First-principles data

Crystal, Space group, Case, Method, Remark, Result
ordered HgS0.5Te0.5, "P-4m2, #115", "biaxial ε∥ = +1%, (001) plane", r2SCAN, -, relative change in the (001) interplanar spacing -1.482 %
Mg5O7Zn2, "C2/m, #12", uniaxially strained by +3% along [010], r2SCAN, -, lowest zone-center optical phonon frequency (negative if imaginary) 154.9 cm^-1; average ε∞ 3.443; static refractive index n(0) averaged over directions 1.855
Na3AsS3 (trisodium trithioarsenite), "R3c, #161", -, LDA, -, theoretical minimum direct band gap 2.215 eV
B4N3Sb, "P3m1, #156", -, MS2, doubtful: it includes the strain energy of another functional's geometry, enthalpy of formation -0.2 eV per atom